| Crystal | Space group | System | Functional | Result |
|---|---|---|---|---|
| monoclinic ordered Hg₀.₇₅Zn₀.₂₅S (010) | Cm | 6.1 Å film | HSE06 hybrid DFT | computed E_gap 2.03 eV |
| In6AlGaPtO8 | F-43m | - | HSE06 hybrid DFT | density 7.410 g/cc; ⟨dNN⟩ 2.032 angstrom; unit-cell edge length a 9.979 angstrom; mean bond length at the Ga site for 4-fold coordination 1.890 angstrom; mean bond length at the Al site for 4-fold coordination 1.816 angstrom |
| AgInBi | Immm | (001) surface, 11.7 Å film | r2SCAN+D4 | γ_surf 0.75 J/m^2 |
| Sr3Zn2Sn4 | C2/m | - | DFT (PBEsol) | unit-cell edge length a 11.96 angstrom; unit cell dimension b 4.658 angstrom; unit-cell parameter c 9.028 angstrom |